First-principles data

1. the transition state of the gas-phase silylation Nb(N(CH3)2)5 + Si2H6 → Nb(N(CH3)2)4(SiH3) + SiH3N(CH3)2, singlet path: ωB97X-D3(BJ) distance between the Nb and N atoms of the bond being broken 2.32 angstrom, bond order (Mayer) of the Nb–N bond undergoing cleavage 0.35, breaking Si–Si bond length 2.48 angstrom, MBO of the breaking Si–Si bond 0.73, Nb-Si distance (forming bond) 3.03 angstrom, Mayer's bond order for the nascent niobium-silicon bond 0.34
2. intermediate of the gas-phase ligand exchange Nb(N(CH3)2)5 + AlH(CH3)2 → NbH(N(CH3)2)4 + Al(N(CH3)2)(CH3)2, singlet, with both the reactant and the product bonds: ωB97X-D3(BJ) length of the Nb–N bond that is cleaved in the reaction 2.35 angstrom, Nb–N Mayer BO (bond cleaved in the reaction) 0.37, length of the Al–H bond that is cleaved in the reaction 1.68 angstrom, Al–H Mayer BO (bond cleaved in the reaction) 0.49, Nb-H internuclear distance for the bond formed in going from reactants to products 1.98 angstrom, niobium-hydrogen bond order from Mayer analysis for the bond that the reaction forms 0.38
3. product complex of the gas-phase ligand exchange Nb(N(CH3)2)5 + Al(CH3)3 → Nb(N(CH3)2)4(CH3) + Al(N(CH3)2)(CH3)2, S = 0: ωB97X-D3(BJ) length of the Nb–N bond that is cleaved in the reaction 2.37 angstrom, Nb–N Mayer BO (bond cleaved in the reaction) 0.42, length of the Al–C bond that is cleaved in the reaction 3.38 angstrom, Al–C Mayer BO (bond cleaved in the reaction) 0.00, Nb-C internuclear distance for the bond formed in going from reactants to products 2.23 angstrom, niobium-carbon bond order from Mayer analysis for the bond that the reaction forms 1.10
4. gas-phase ligand-exchange reaction Nb(N(CH3)2)5 + SiH2Cl2 → Nb(N(CH3)2)4Cl + SiH2ClN(CH3)2: ωB97X-D3(BJ) length of the first reactant's niobium–nitrogen bond undergoing reaction 2.03 angstrom, MBO(Nb–N) for the reacting bond in the first reactant 0.93, Hirshfeld partial charge on the Nb atom of the first reactant 0.85 e, reacting Si-Cl bond distance in reactant 2 2.04 angstrom, Si-Cl Mayer BO (reacting bond, reactant 2) 1.18, net atomic charge of Si in the second reactant from Hirshfeld analysis 0.35 e
5. gas-phase reaction of Nb(N(CH3)2)5 with HCOOH to form Nb(N(CH3)2)4(HCOO) and HN(CH3)2: ωB97X-D3(BJ) length of the first reactant's niobium–nitrogen bond undergoing reaction 2.03 angstrom, MBO(Nb–N) for the reacting bond in the first reactant 0.93, Hirshfeld partial charge on the Nb atom of the first reactant 0.85 e, reacting H-O bond distance in reactant 2 0.97 angstrom, H-O Mayer BO (reacting bond, reactant 2) 0.95